Au1 Cr1 O2 (space group #166), neutral Cr-on-Au antisite defect, 28-site supercell, all Δμ = 0 relative to the elemental phases by GGA-PBE → formation energy -0.72 eV
Al3 As2 P1 (space group #119), (100) facet, t$_{film}$ = 4.0 Å by PBEsol+D3(BJ) (remark: doubtful: it includes the strain energy of another functional's geometry) → surface energy 0.99 J/m²
tantalum pentoxide (Ta$_2$O$_5$) (space group #65), (110) facet, t$_{film}$ = 14.9 Å by GGA-PBE → ionization potential 6.46 eV
ordered Mg$_{0.25}$Zn$_{0.75}$Se (space group #221) by GGA-PBE → density 5.634 g/cm³, mean distance to the nearest neighbour 2.704 Å, lattice constant a 5.407 Å, mean distance from Mg to its 6 nearest neighbours 2.704 Å, mean distance from Zn to its 6 nearest neighbours 2.704 Å